First-principles data

| Formula | Space group | System | Theory | Remark | Result |
|---|---|---|---|---|---|
| hexagonal Ge2 Pt1 Ti6(10-10) slab | P-62m | 12.4 Å thick film | HSE | - | work function 4.15 eV |
| tetragonal C3 N3 Ti4 V2 | P4mm | Va_{Ti}^× defect (site 2 of 4), relative to the pure elements, supercell of 48 atoms | TM | doubtful: it includes the strain energy of another functional's geometry | ΔEf 6.49 eV |
| orthorhombic Co1 Fe1 Si1 | Pnma | - | vdW-DF2 | - | D(E) averaged from about 0.4 eV below to about 0.4 eV above EF 1.183 states/eV per atom; spin polarization P close to the Fermi level -15.14 %; highest spin moment of any atom 0.573 μ_B |
| tetragonal Au1 Cu2(001) slab | I41/amd | 5.7 Å thick film | GGA-PBEsol | - | work function 4.93 eV |
| orthorhombic As1 Ca1 Ir4 La1 P3 | Imm2 | - | GGA-PBEsol | - | formation energy per atom -0.83 eV/atom |
| monoclinic Co3 Pt1 Ti4 | C2/m | - | EAM (force field) | - | volume per atom 14.7 Å³/atom |
| orthorhombic Ag1 As1 Cs2 | Cmcm | - | r²SCAN | - | calculated largest energy gap near the Fermi level 1.290 eV; calculated E_LUMO − E_HOMO 1.290 eV |
| Pd5 Sn1 Te2 | - | Pd_{Sn}^× defect in a sheet, simulation box of 32 atoms | SOGGA | - | work function 4.38 eV |